formula  symmetry  functional  remark  ΔE_mix vs. Cmc21 Ag2GeS3 and Cmc21 Ag2GeTe3 [meV per atom]
Ag2GeTe2S  Cmc21  LDA  doubtful: it includes the strain energy of another functional's geometry  26.97